Q: What does SCAN+rVV10 give for GaTlSSe [C2/m] (remark: doubtful: it includes the strain energy of another functional's geometry)?
A: The energy of formation is -0.37 eV/atom.

Q: What does rVV10 give for SnZr3Se8 [R-3m]?
A: The energy of formation is -1.01 eV/atom.